First-principles data

rev-vdW-DF2 run on reaction CH3CH2OH* → CH3CH2O* + H* on Ru(0001) precovered with 1.3 hfac per nm², 1.59 nm² cell, hfac: hexafluoroacetylacetonate (remark: the barrier may be too high, as the path starts above the reactants' lowest state) finished: length of the breaking O-H bond in the transition state = 1.43 Å, transition-state imaginary-mode wavenumber with immobile slab atoms, sign dropped = 1173 cm^-1, net QTAIM charge on the adsorbate in the transition state = -0.29 e, ZPE(TS) − ZPE(reactant state) = -0.29 eV